Computed values

[PBEsol] CdTiH3F3 (Pmmm), +1.2% [010] uniaxial strain: magnetization M = 0.05 μB per atom